- Li3SbTe4 [Fmm2, No. 42]: PET-OMat-S (machine-learned potential) volume 33 Å³/atom
- WTaS4 [P-6m2, No. 187]: r2SCAN+rVV10 volume 19 Å³/atom